Simulation summary

PBE run on strontium lead titanium oxide (SrPbTi₂O₆) (P4/mmm, #123), constrained to the SrPbSn₂O₆ lattice (remark: doubtful) finished: hole mass (harmonic mean over directions) = 1.610 m_e
PBEsol run on SnGeSiSe₆ (P2, #3) finished: hole mass (harmonic mean over directions) = 0.250 m_e